substitutional Ti on the Ni site at the NiAl(110)/Ru(0001) coincidence interface, substituting on the most open Ni site, one solute atom per 0.93 nm², matched at 8:15 surface cells, rotated by 30°, Ru strained by -0.2% and -2.2% / DFT-r2SCAN (remark: not checked against measurements; an idealized interface, with no sites tried inside the Ru) / segregation energy relative to a substitutional site in bulk NiAl (negative = favorable segregation): -1.91 eV
interfacial Si replacing Al in the CSL-matched NiAl(110)/AlN(000-1) interface with N-terminated wurtzite AlN, substituting on the most open Al site, one solute atom per 0.93 nm², matched at 8:11 surface cells, rotated by 12.4°, AlN strained by 3.7% and -2.7% / DFT-r2SCAN (remark: not checked against measurements; an idealized interface, with no sites tried inside the AlN) / segregation energy relative to a substitutional site in bulk NiAl (negative = favorable segregation): 0.25 eV